Simulation summary

When a full inhibitor layer of (3-aminopropyl)triethoxysilane (bound by APTES + OH* → SiC9H22NO3* + H2O) on amorphous Al2O3 with 7.2 OH per nm² (1.11 nm² cell, 2.7 molecules per nm²) is calculated with r2SCAN+rVV10 (remark: another form of the layer is likelier; one patch of a glass that a learned potential made; some protons have moved; the full layer is unfavourable at 200 °C and 100 Pa; the slab has a lower form), the mean N-Al bond length to the surface is 2.01 Å, the mean Bader (QTAIM) charge of a molecule's largest adsorbed fragment is -0.56 e and the dipole moment change per cell with respect to the uninhibited surface (positive end outward = positive) is 0.62 e Å.